NiTcO5 in C2/c; r²SCAN+U; electric field gradient V$_{zz}$ at Ni: -13.4 ×10²¹ V/m²; EFG asymmetry parameter η at the Ni site: 0.33; Ni quadrupolar coupling constant C$_Q$ (absolute value): 52.4 MHz; highest zero-field quadrupole resonance frequency of the Ni nuclei: 26.7 MHz; electric field gradient V$_{zz}$ at Tc: 4.77 ×10²¹ V/m²; EFG asymmetry parameter η at the Tc site: 0.58